First-principles data

Formula & Space group & Theory & Remark & DOS near E$_F$ (about ±0.4 eV) [states/eV per atom] \\
\hline
Mo3W5N8 & P-3m1 & r2SCAN & doubtful: the cells may differ in a second way, such as a distortion that only some of them made, so their differences needn't come from the stated change & 0.419 \\